First-principles data

Compound & Symmetry & Case & Functional & Remark & Result \\
\hline
calcium disilicide (CaSi2) & #166 & 0.2 at.% Si-rich & PBEsol + transition-state theory with r2SCAN vibrations & the same calculation in r2SCAN missed its lab check on diffusion in compounds; a lower path may exist & Arrhenius activation energy of the c-axis mass-transport diffusion coefficient of Si (not the tracer coefficient) at 300 °C 4.93 eV; lg D of Si parallel to c at 100 °C, mass-transport diffusivity rather than tracer diffusivity, D in cm² s⁻¹ -65.3; lg D of Si parallel to c at 300 °C, mass-transport diffusivity rather than tracer diffusivity, D in cm² s⁻¹ -42.1; lg D of Si parallel to c at 400 °C, mass-transport diffusivity rather than tracer diffusivity, D in cm² s⁻¹ -35.7 \\
polar orthorhombic (Pca21) HfO2 with Ti on 6.25% of the cation sites & - & (111) film at -3% biaxial strain, one quasi-random Hf30Ti2O64 cell & r2SCAN+rVV10 & - & unit-cell volume per cation site 31.64 Å^3; mean polar displacement of the anions from their fluorite sites 0.309 Å; half the trace of the in-plane stress tensor (tensile positive) -14.2 GPa \\
gaseous SiF3(OMe) & - & name: trifluoro(methoxy)silane & B2GP-PLYP-D3(BJ)//ωB97X-D3(BJ) & not checked against measurements & VIE 12.24 eV; adiabatic ionisation potential (AIP) 11.27 eV \\
Pt5Al3 & #55 & crystal structure from r2SCAN, cell edges c, a, b in order of increasing length & DFT-PBEsol & - & ρλ along the a axis at constant λ 26.7 ×10⁻¹⁶ Ω m²; ρλ along the b axis at constant λ 14.6 ×10⁻¹⁶ Ω m²; product of bulk resistivity and electron mean free path for current along c, with constant mean free path 22.2 ×10⁻¹⁶ Ω m²; ρλ (constant λ, from direction-averaged σ) 19.9 ×10⁻¹⁶ Ω m² \\
niobium diboride (NbB2) & #191 & ruthenium-for-niobium substitution & DFT-r2SCAN & - & Bader charge on Ru 0.07 e; μ(Ru) 0.0 μB; trace of the relaxation volume tensor 0.5 Å^3; closest Ru-B contact 2.17 Å \\
gaseous CCl2Br2 & - & name: dibromodichloromethane & ωB97M-V//ωB97X-D3(BJ) & - & contribution of carbon 2p atomic orbitals to the molecular orbital holding the excess electron in the relaxed anion 33 %; contribution of bromine 4p atomic orbitals to the molecular orbital holding the excess electron in the relaxed anion 31 %; contribution of chlorine 3p atomic orbitals to the molecular orbital holding the excess electron in the relaxed anion 16 %; contribution of carbon 2s atomic orbitals to the molecular orbital holding the excess electron in the relaxed anion 14 %; added-electron orbital character not attributable to occupied free-atom shells (geometry-optimized anion) 5 %; r.m.s. radius of the attached electron's orbital in the geometry-optimised anion 2.0 Å \\
substitutional nitrogen (N_O) with additional hydrogen near the a-HfO2/a-InGaZn4O7 heterointerface & - & within non-crystalline InGaZn4O7, 2.7 Å from interface no. 1 & TASK & one site in one model; a metastable level in HSE06; the passivant doesn't stay bonded at the defect; includes a wider rearrangement of the stack; its depth differs with its charge; the same calculation in HSE06 missed its lab check & Fermi level above the amorphous InGaZn4O7 VBM at which charge states +4 and +3 have equal formation energy 1.22 eV \\
clean NiAl(110) & - & Si atom (bonded to 4 F, and to Ni of the surface) of intact adsorbed SiF4, areal coverage of 1.08 per square nanometer & r2SCAN on r2SCAN+rVV10 geometries & partly dissociated, with a bond stretched by over 18% & ground-state Bader charge of Si 2.48 e; Bader charge on core-ionised Si, counting the hole's positive charge 2.21 e; Bader electrons gained by the adsorbate upon core-hole creation (overestimates the charge transfer) 0.97 \\
a-SiO2 (4.1 OH/nm²) & - & reaction C6H4N3* + H2O → benzotriazole + OH* at a full inhibitor layer of benzotriazole (bound by benzotriazole + OH* → C6H4N3* + H2O; 2.1 per nm²), 1.45 nm² supercell & rev-vdW-DF2//r2SCAN+rVV10 & r2SCAN+rVV10 missed its lab check on layers' densities and losses; a higher saddle may lie on the way; one patch of a glass that a learned potential made; the slab has a lower form & E_a from the adsorbed state 0.67 eV; transition-state energy referenced to the reactants at infinite separation 0.02 eV \\
gas-phase reaction WCl6 + H2O → WCl5(OH) + HCl & - & - & PBE0-D3(BJ) & not checked against measurements & heat of reaction at 298 K (ΔH, negative if exothermic) -4.0 kJ/mol; reaction entropy ΔS_r (298 K, 1 bar) 24 J/(mol K) \\
atomic H adsorbed on Si-terminated tetragonal MoSi2(112) precovered with 9.7 H per nm² & - & surface cell area 1.24 nm² & rev-vdW-DF2 & this method missed its lab check on clean surfaces; the surface itself rearranges & formation energy E_f with respect to gaseous H2 0.01 eV; ΔΔE_ads vs. clean surface (positive = weaker binding) 0.53 eV \\
Mo in place of one Al atom 5.4 Å below the Al-terminated Al3Ti(110) surface & - & - & r2SCAN+rVV10 on rescaled rev-vdW-DF2 geometries & the same calculation in rev-vdW-DF2 missed its lab check on pure metals & substitution energy E_sub (Mo on the Al site, elemental solid reference states) 1.34 eV \\